DFT results

Compound & System & Functional & Result \\
\hline
antipolar Pbca HfO$_2$ co-doped with 3.12% Sc on the cation sublattice and 1.56% H on the anion sublattice & stress-free, Hf$_{31}$ScO$_{63}$H SQS supercell, one configuration & r²SCAN+rVV10 & mean Bader charge on Sc atoms 2.11 e; mean Bader charge on Hf atoms 2.73 e; mean Bader charge on O atoms -1.37 e; mean Bader charge on H atoms -0.66 e \\
P21/c-phase Hf$_{0.5}$Zr$_{0.5}$O$_2$ with 3.12% of the cation sites taken by Sc and 1.56% of the anion sites taken by F & stress-free, Zr$_{16}$Hf$_{15}$ScO$_{63}$F SQS supercell, one configuration & r²SCAN+rVV10 & mean Bader charge on Sc atoms 2.14 e; mean Bader charge on Hf atoms 2.72 e; mean Bader charge on Zr atoms 2.68 e; mean Bader charge on O atoms -1.35 e; mean Bader charge on F atoms -0.81 e \\
polar orthorhombic (Pca21) ZrO2 with Sc on 6.25% of the cation sites and Mo on 3.12% of the cation sites & stress-free, one quasi-random Zr29Sc2MoO64 cell & r²SCAN+rVV10 & mean Bader charge on Sc atoms 2.13 e; mean Bader charge on Mo atoms 2.85 e \\
polar orthorhombic (Pca21) HfO$_2$ with Sc on 6.25% of the cation sites and V on 6.25% of the cation sites & stress-free, Hf$_{28}$Sc$_2$V$_2$O$_{64}$ SQS supercell, one configuration & r²SCAN+rVV10 & mean Bader charge on Sc atoms 2.14 e; mean Bader charge on Hf atoms 2.73 e; mean Bader charge on V atoms 2.37 e; mean Bader charge on O atoms -1.33 e \\